Calculated properties

Calculations on tetragonal Mg2In8Ga in P4/mmm, #123 with r2SCAN meta-GGA yield a g(EF) of 0.38 per eV per atom.
With r2SCAN meta-GGA, we obtain for YPd2Cu2Ag in Imm2 a g(EF) of 0.26 per eV per atom.
With r2SCAN meta-GGA, we obtain for CaMgPd6 in P4/mmm a g(EF) of 0.84 per eV per atom.
Calculations on orthorhombic WNi2Ir in Pmmn, #59 with r2SCAN meta-GGA yield a g(EF) of 0.75 per eV per atom.
With r2SCAN meta-GGA, we obtain for orthorhombic Y2FeCo in Amm2, #38 a g(EF) of 0.79 per eV per atom.
Calculations on tetragonal Zr3Tc2Au in P4/mmm, #123 with r2SCAN meta-GGA yield a g(EF) of 0.66 per eV per atom.
Calculations on tetragonal Ti2CrPt2CuAl2 in P-4m2, #115 with r2SCAN meta-GGA yield a g(EF) of 0.35 per eV per atom.
With r2SCAN+rVV10, we obtain for monoclinic Ba2PtAs2 in C2/m, #12 a g(EF) of 0.40 per eV per atom.
With r2SCAN+rVV10, we obtain for monoclinic K2AgI4 in P21/m, #11 a g(EF) of 0.093 per eV per atom.
Calculations on TlSrFe2Cl8 in C2/m with r2SCAN+U+rVV10 yield a g(EF) of 0.70 per eV per atom.
With r2SCAN meta-GGA, we obtain for orthorhombic Y6Au5 in Immm, #71 a g(EF) of 0.66 per eV per atom.
Calculations on hexagonal Ta2V3Sn in P63/mmc, #194 with r2SCAN meta-GGA yield a g(EF) of 1.26 per eV per atom.
With r2SCAN meta-GGA, we obtain for MgPd14Cu in Amm2 a g(EF) of 1.04 per eV per atom.
Calculations on MnCu7Zn4 in P-1 with r2SCAN meta-GGA yield a g(EF) of 0.27 per eV per atom.
Calculations on IrCu2Ga8 in C2/m with r2SCAN meta-GGA yield a g(EF) of 0.28 per eV per atom.
Calculations on orthorhombic Nb2NiB3 in Fmmm, #69 with r2SCAN meta-GGA yield a g(EF) of 0.18 per eV per atom.
With r2SCAN meta-GGA, we obtain for ScIr2Ga in P4/mmm a g(EF) of 0.17 per eV per atom.
Calculations on tetragonal HfV2Pd9 in P4/mmm, #123 with r2SCAN meta-GGA yield a g(EF) of 0.46 per eV per atom.
With r2SCAN meta-GGA, we obtain for BaAu2Sn in R-3m a g(EF) of 0.35 per eV per atom.
Calculations on cubic V6IrSn in Pm-3, #200 with r2SCAN meta-GGA yield a g(EF) of 0.90 per eV per atom.
Calculations on hexagonal SrAg3In2 in P63/mmc, #194 with r2SCAN meta-GGA yield a g(EF) of 0.39 per eV per atom.
Calculations on ZrCu2Al2 in P4/nmm with r2SCAN meta-GGA yield a g(EF) of 0.44 per eV per atom.
With r2SCAN+rVV10, we obtain for tetragonal Cu3InTe4 in P-4m2, #115 a g(EF) of 0.44 per eV per atom.
Calculations on HfIrGe in P-62m with r2SCAN meta-GGA yield a g(EF) of 0.13 per eV per atom.
With r2SCAN meta-GGA, we obtain for orthorhombic TiIr6Zn5 in Immm, #71 a g(EF) of 0.35 per eV per atom.
Calculations on tetragonal Y2ZrSb3 in I4/mmm, #139 with r2SCAN+rVV10 yield a g(EF) of 0.33 per eV per atom.
Calculations on tetragonal HoCo4B4 in P42/nmc, #137 with r2SCAN meta-GGA yield a g(EF) of 0.35 per eV per atom.
With r2SCAN meta-GGA, we obtain for V12CoAl3 in Pmmm a g(EF) of 1.15 per eV per atom.
With r2SCAN meta-GGA, we obtain for cubic Ba2Sr6PdAu in Fm-3m, #225 a g(EF) of 0.66 per eV per atom.
With r2SCAN meta-GGA, we obtain for tetragonal Ca2NiAsN in P4/mmm, #123 a g(EF) of 0.40 per eV per atom.
Calculations on monoclinic Y3Ni2Zn4 in C2/m, #12 with r2SCAN meta-GGA yield a g(EF) of 0.75 per eV per atom.
Calculations on ThCoC2 in Amm2 with r2SCAN meta-GGA yield a g(EF) of 0.48 per eV per atom.